Simulation summary

r²SCAN predicts that ordered Hf₀.₅Zr₀.₅N (#194) has a bulk modulus of 269 GPa. r²SCAN+U predicts that beryllium tungstate (#88) has a bulk modulus of 252 GPa. r²SCAN+U predicts that SrLaMnNbO₆ (#7) has a bulk modulus of 147 GPa. r²SCAN predicts that Li₅Si₂B₁₂ (#5) has a bulk modulus of 105 GPa. r²SCAN gives Ba₂ZrNbO₆ (barium zirconium niobium oxide) (#225) a bulk modulus of 174 GPa. r²SCAN+rVV10 gives Pd2HfS6 (P-3m1) a bulk modulus of 41 GPa. r²SCAN predicts that scandium(III) selenide (#70) has a bulk modulus of 51 GPa. r²SCAN+rVV10 gives Sn₂As (tin arsenide) (#164) a bulk modulus of 59 GPa.